crystal  system  functional  remark  energy relative to the bulk monoclinic (P21/c) phase and free H2O at 0 K [meV per cation]  energy of the crystal that it was cut from relative to the bulk monoclinic (P21/c) phase [meV per cation]
isolated slab with 8 metal-atom layers built from bulk antipolar Pbca HfO₂ in the (210) orientation  H₂O adsorbed on both surfaces at 3 per 73 Å² each, indexed to lattice parameters 10.0, 5.2 and 5.0 Å  PBEsol on r2SCAN+rVV10 geometries  not checked against measurements  177.2  42.3